| Compound | Symmetry | Theory | Remark | E_form [eV atom⁻¹] |
|---|---|---|---|---|
| TiVTaS6 | P3m1 | LDA | doubtful: it includes the strain energy of another functional's geometry | -1.2 |
| AuIn2SbTe2 | I-4m2 | rVV10 | - | -0.1 |
| K4H2O2BrCl | Pm | r2SCAN | - | -1.7 |
| CdAlAsTe | R3m | r2SCAN | - | -0.5 |
| TiNbRuAl5 | P4/mmm | r2SCAN+rVV10 | - | -0.4 |
| LiNi2Sb | Fm-3m | HSE06 | - | -0.4 |
| YScN2 | R3m | r2SCAN | - | -2.0 |
| ZrNbCN | P4/mmm | r2SCAN | - | -1.3 |
| Sc3GeO | Pm-3m | SCAN | - | -1.6 |
| CuSbTe2 | Pnma | PBEsol+D3(BJ) | doubtful: it includes the strain energy of another functional's geometry | 0.1 |
| Au2ZnSiSe2S2 | C2 | MACE-MPA-0 (machine-learned potential) | doubtful: it relaxed to a cell whose proportions differ from the given one's by over 8% | -0.3 |
| CsZn2BO3Cl2 | R32 | rSCAN | doubtful: it includes the strain energy of another functional's geometry | -2.1 |
| Ag3NbS2TeSe | Cm | optB88-vdW | doubtful: it includes the strain energy of another functional's geometry | -0.4 |
| LaThN2I | P21/m | HSE06 | - | -1.8 |
| SrPd2Al | Pmmn | PBEsol | - | -0.7 |
| LaAg2Pt3 | Cmmm | r2SCAN+SOC | - | -0.6 |